bare Ru(0001) surface, band of the Ru-Mo stretch of Mo bonded to five F and three Ru (mixed with the skeletal bend at Mo bonded to five F and three Ru; motion of the slab's own bonds; one mode per cell) at the reacting site after the step MoF6 → MoF5* + F*, lateral cell size 1.0 nm² by DFT (PBEsol) (remark: such values missed their lab check in r2SCAN+rVV10; the product may have lower forms) -> harmonic vibrational frequency 331 cm^-1